We ran MS2 on rhombohedral ordered Sc0.8In0.2N in R-3m, no. 166 (remark: doubtful: it includes the strain energy of another functional's geometry) and found that its formation enthalpy is -1.6 eV atom⁻¹. We ran PBE on a neutral missing nitrogen atom (next to 6 Sc) in trigonal yttrium scandium nitride YSc2N3 in P-3m1, no. 164 (calculated in a cell of 24 atoms) and found that its average DOS within approximately ±0.4 eV of the Fermi level is 0.169 states/eV per atom. When a neutral missing gallium atom (next to 3 C and 1 O) in trigonal Ga2CO in P3m1, no. 156 (calculated in a cell of 36 atoms) is calculated with PBE (remark: doubtful: the average over energy may be far from the value at the Fermi level itself, and can even change the other way), the average DOS within approximately ±0.4 eV of the Fermi level is 0.125 states/eV per atom. We ran LDA on 4H-SiC (10-10) (d_slab = 10.7 Å, hydrogen termination) and found that its conduction band minimum below the vacuum level is 2.6 eV. We ran PW91 on nickel at the chromium position in hexagonal strontium chromium nitride Sr3CrN3 in P63/m, no. 176 (substituted fraction x = 1/4) and found that its average DOS within approximately ±0.4 eV of the Fermi level is 0.298 states/eV per atom, its spin polarisation near the Fermi level is -18.75 %, its total spin moment ms of the cell is 1.702 Bohr magnetons and its max. atomic spin moment ms is 0.730 Bohr magnetons. When lead at the tin position in hexagonal Ni-Sn compound Ni3Sn in P63/mmc, no. 194 (substituted fraction x = 1/6) is calculated with revTPSS (remark: doubtful: it includes the strain energy of another functional's geometry), the ΔE_sub is 1.5 eV. When B2 CoFe (110) (12.1 Å thick film) is calculated with PBE, the total DOS at the Fermi energy is 0.591 states/eV per atom, the spin polarisation near the Fermi level is -43.81 % and the max. atomic spin moment ms is 2.899 Bohr magnetons. When nitrogen at the oxygen position (site 3 of 3) in orthorhombic SiO2 in Ima2, no. 46 (6.25% N doping) is calculated with PBE+D3(BJ), the total spin moment ms of the cell is 1 Bohr magnetons and the max. atomic spin moment ms is 0.287 Bohr magnetons. We ran PBEsol on body-centered cubic Au (110) (11.5 Å thick film) and found that its average DOS within approximately ±0.2 eV of the Fermi level is 0.309 states/eV per atom. When 3R-MoSSe is calculated with LDA, the theoretical lowest direct band-gap energy E_dir is 1.672 eV. When a neutral arsenic antisite on the gallium site in tetragonal indium gallium arsenide In2GaAs3 in I-4m2, no. 119 (30-atom simulation cell, with respect to the elemental phases) is calculated with PBE+D3(BJ) (remark: doubtful: it includes the strain energy of another functional's geometry), the defect formation enthalpy ΔHf is 1.8 eV. We ran PBEsol on the (001) surface of BaNi2As2 in C2/m (11.9 Å film) (remark: doubtful: it includes the strain energy of another functional's geometry) and found that its E_surf is 0.8 J/m2. When a (100) film of InGa2P2As (about 8 Å thick (on the ordered crystal's own axes), with Sb for the outermost As) is calculated with LDA, the conduction band minimum below the vacuum level is 4.0 eV. When monoclinic rubidium calcium hafnium selenide Rb2CaHfSe4 (010) in C2/m, no. 12 (8.1 Å thick film) is calculated with PBEsol, the E_surf is 0.3 J/m2. When WSiC2 in R3m is calculated with revPBE, the average DOS within approximately ±0.4 eV of the Fermi level is 0.397 states/eV per atom. When a (100) slab of hafnium silicide HfSi (thickness ≈ 14 Å, Pd substituted for the outermost Hf) is calculated with PBE, the average DOS within approximately ±0.2 eV of the Fermi level is 0.407 states/eV per atom. We ran PBEsol+D3 on antiperovskite Ca3SnO in Pm-3m (remark: doubtful) and found that its isotropic shear modulus μ (Hill approximation) is 52.86 GPa, its E_Hill is 124.2 GPa, its elastic stiffness constant C11 is 127.2 GPa, its elastic stiffness constant C12 is 32.04 GPa, its elastic stiffness constant C44 is 56.70 GPa and its Poisson's ratio (Voigt–Reuss–Hill average) is 0.175. We ran MACE-MPA-0+D3(BJ) (machine-learned potential) on tetragonal HfZrSiGeO8 in I-4, no. 82 and found that its Debye temperature from elastic constants is 578.3 K. When an isolated sheet of monoclinic ordered InSe0.5S0.5 in Pm, no. 6 (2 layers thick) is calculated with LDA, the ionization energy is 5.9 eV. We ran r2SCAN on monoclinic In3Al3AsP5 in Cm, no. 8 and found that its directionally averaged hole effective mass (harmonic mean) is 0.338 m₀ and its enthalpy of mixing ΔH_mix from the Cm end members InAlAs2 and InAlP2 is 3.185 meV per atom. When germanium at the indium position (site 1 of 5) in trigonal In5BN4P2 in P3m1, no. 156 (substituted fraction x = 1/15) is calculated with PBEsol, the ΔE_sub is 0.5 eV. We ran TPSS on YScAl2N4 in Cmmm and found that its theoretical E_gap is 0.9 eV. We ran PBE on trigonal Cd5HgS2Se4 in P3m1, no. 156 and found that its isotropic shear modulus μ (Hill approximation) is 14.97 GPa, its E_Hill is 40.57 GPa, its elastic stiffness constant C11 is 67.85 GPa and its elastic stiffness constant C12 is 39.13 GPa. When Mg3Li2Au in P-3m1 is calculated with PBEsol, the ρ is 4.417 g/cm3, the avg. NN distance rNN is 2.772 Å, the unit-cell edge length a is 4.637 Å, the c lattice constant is 5.727 Å, the average distance from Au to its 8 nearest neighbors is 2.843 Å and the average distance from Li to its 8 nearest neighbors is 2.852 Å. We ran PBEsol on chlorine at the selenium position in tetragonal Li4BaSe2I2 in P4/mmm, no. 123 (12.5% Cl doping) (remark: doubtful) and found that its total spin moment ms of the cell is 0.015 Bohr magnetons and its max. atomic spin moment ms is 0.001 Bohr magnetons. We ran PBEsol on hafnium at the tantalum position in orthorhombic Ti-Ta-Al compound TiTaAl2 in Pmmm, no. 47 (substituted fraction x = 1/8) and found that its unit-cell edge length a is 2.822 Å, its length of lattice vector b is 4.073 Å, its c lattice constant is 5.623 Å, its mean dopant-site bond length (CN = 12) is 2.870 Å and its per-atom volume change ΔV/V0 is 0.765 %. We ran LDA (VWN) on tetragonal tungsten germanide WGe2 in I4/mmm, no. 139 and found that its average DOS within approximately ±0.2 eV of the Fermi level is 0.316 states/eV per atom and its average Fermi velocity is 4.617 10⁵ m/s. When trigonal magnesium cadmium zinc oxide MgCdZn2O4 (11-20) in P3m1, no. 156 (6.7 Å thick film) is calculated with PBE, the theoretical E_gap is 1.4 eV. We ran r2SCAN on a neutral oxygen self-interstitial in alpha-ThSiO4 (calculated in a cell of 36 atoms) and found that its largest atomic shift in the host crystal is 0.510 Å. We ran PW91 on rock-salt ScN (001) in Fm-3m, no. 225 (6.8 Å thick film) and found that its ionization energy is 3.3 eV. We ran LDA on the (0001) surface of Fe3Ge in P63/mmc (8.1 Å film) and found that its net magnetization is 1.2 μ_B/atom. We ran LDA on monoclinic MgCdZn2SeTe3 in Pm, no. 6 and found that its directionally averaged hole effective mass (harmonic mean) is 0.456 m₀.